Simulation summary

Task: estimate the transition-state theory on r²SCAN+rVV10 (no better than guessing on published processes) result for the initial uptake of MoCl5 after the inhibitor hexafluoroacetylacetone (enol) (100 Pa; a layer with a one-molecule gap in each cell wherever it stays) on bare W(110) against amorphous Si$_3$N$_4$ having 4.3 NH$_2$ and 4.3 NH sites per nm² (precursor at 10 Pa) (remark: this method missed its lab check on sticking probabilities; first steps on ideal surfaces, not a film's selectivity; one patch of a glass that a learned potential made; the slab has a lower form; this approach missed its lab check on selectivity; uptake on Si3N4 is rough; uptake on W(110) may be too high).
Answer: log10 of the ratio of the uptake rate on W(110) to that on Si$_3$N$_4$ at 250 °C 3.8, log10 of the ratio of the uptake rate on W(110) to that on Si$_3$N$_4$ at 400 °C 4.1 and log10 of the ratio of the uptake rate on W(110) to that on Si$_3$N$_4$ at 550 °C 4.2